| Formula | Space group | Case | Method | Computed minimum direct band gap [eV] | measured |
|---|---|---|---|---|---|
| WMoS4 | P-3m1 | -3% biaxial strain in the (0001) plane, other dimensions held | PBE0@PBE | 3.333 | unstrained Mo0.5W0.5S2 (alloy, P63/mmc): smallest direct gap 1.86 eV (300 K, A exciton transition energy, exciton binding not added) |